Compound; Symmetry; Case; Theory; Remark; E_vac − EF [eV]
Ti2CoZn; P4/mmm; (110) surface, 6.3 Å film; r2SCAN; -; 4.29
CrAl; P4/nmm, tetragonal; (100) surface, 11.9-Å-thick slab; HSEsol; -; 4.27
Ti₃TaIn₂; P4/mmm, tetragonal; (110) surface, 9.3-Å-thick slab; r2SCAN+SOC; -; 4.50
AgCrTe2; R-3m; (11-20) surface, 3.9 Å film; LDA; -; 5.20
SnAs; P63/mmc; (10-10) surface, 13.7 Å film; PBEsol+D3(BJ); -; 4.81
P2WO8; -; Si substituting for P in a sheet, 1 in 6; r2SCAN; doubtful; 9.90
Ti₆SnSb₂; -; film with its surfaces parallel to the (101̄0) planes, thickness ≈ 12 Å, indices referred to the ordered cell, Ta substituted for the outermost Ti; LDA; -; 4.03
ScNbC₂; P6₃/mmc, hexagonal; (112̄0) surface, 4.8-Å-thick slab; r2SCAN+rVV10; -; 3.52
Fe₃Co₂Pd; P4/mmm, tetragonal; (101) surface, 10.4-Å-thick slab; optB88-vdW; -; 4.21
Ag₈In; I4/mmm, tetragonal; (100) surface, 17.3-Å-thick slab; r2SCAN; -; 4.10
Hf₃Zr₃GaSb₂; P6̄2m, hexagonal; (101̄0) surface, 19.5-Å-thick slab; PBEsol; -; 3.79
Ta₂RuAl₃; P6₃/mmc, hexagonal; (101̄0) surface, 13.3-Å-thick slab; optB88-vdW; -; 3.99